Q: What does DFT-PBEsol give for CaGaZn₃ (I4mm) (cell parameters taken from SrZn₃Ga)?
A: The DOS near EF (about ±0.2 eV) is 0.409 states/eV per atom, the orientationally averaged unscreened plasma frequency is 6.268 eV, the Drude plasma frequency for light polarized in the basal plane is 6.036 eV, the intraband plasma energy for polarisation parallel to the c axis is 6.707 eV, the direction-averaged ρλ is 11.03 10⁻¹⁶ Ω m² and the ρλ perpendicular to the c-axis is 11.04 10⁻¹⁶ Ω m².

Task: estimate the DFT (LDA) result for N₂SrTa (R3̄m).
Answer: DOS near EF (about ±0.2 eV) 0.358 states/eV per atom and average Fermi velocity 5.589 10⁵ m/s

Q: What does DFT-r2SCAN give for Ag3Zn2Al (Cmmm)?
A: The DOS near EF (about ±0.2 eV) is 0.195 states/eV per atom.

Task: estimate the DFT-PBEsol result for NiV₅ (Cmmm) (under 3 GPa pressure).
Answer: DOS near EF (about ±0.2 eV) 1.190 states/eV per atom